crystal & symmetry & functional & ratio of POP to total scattering rate for holes in the pristine crystal at T = 900 K [%] & AMSET p-type PF_best/PF_worst at 900 K and the optimal doping for the best axis & doping-optimised p-type AMSET power factor along the most favourable axis at 900 K [μW/(cm K²)] & p-type conductivity at p = 10¹⁹ cm⁻³ and 900 K (AMSET) [S/cm] & AMSET carrier mobility at a p-type doping level of 10¹⁹ cm⁻³ and T = 900 K [cm² V⁻¹ s⁻¹] \\
\hline
triclinic Ba$_{9}$Nb$_{2}$O(CN$_{2}$)N$_{8}$ & P$\bar{1}$, triclinic & AMSET without the carriers' screening of phonons (r2SCAN's bands fitted to HSE06's, with spin-orbit coupling) & 82 & 1.2 & 0.3 & 0.00 & 0.0 \\
chalcopyrite MgSnAs$_{2}$ & - & AMSET without the carriers' screening of phonons (r2SCAN's bands fitted to HSE06's, with spin-orbit coupling) & 87 & 1.0 & 30.3 & 35 & 22 \\
rhombohedral ScIn$_{3}$S$_{6}$ & R3, rhombohedral & AMSET without the carriers' screening of phonons (r2SCAN's bands fitted to HSE06's, with spin-orbit coupling) & 98 & 1.2 & 8.9 & 3 & 2 \\
orthorhombic MgCd$_{2}$O$_{3}$ & Cmc2$_{1}$, orthorhombic & AMSET without the carriers' screening of phonons (r2SCAN's bands fitted to HSE06's, with spin-orbit coupling) & 80 & 1.2 & 3.4 & 1 & 0.0 \\
Na3Cd2Cl7 & Cmc21 & AMSET without the carriers' screening of phonons (r2SCAN's bands fitted to HSE06's, with spin-orbit coupling) & 99 & 5.1 & 0.6 & 0.00 & 0.0 \\
Li2SrSiO4 & P3121 & AMSET without the carriers' screening of phonons (r2SCAN's bands fitted to HSE06's, with spin-orbit coupling) & 96 & 1.2 & 0.8 & 0.00 & 0.0 \\
rhombohedral HfSnO$_{3}$ & R$\bar{3}$, rhombohedral & AMSET without the carriers' screening of phonons (r2SCAN's bands fitted to HSE06's, with spin-orbit coupling) & 97 & 1.9 & 2.8 & 11 & 7 \\
Cu2MgSiSe4 & Pmn21 & AMSET without the carriers' screening of phonons (r2SCAN's bands fitted to HSE06's, with spin-orbit coupling) & 96 & 3.0 & 18.9 & 11 & 7 \\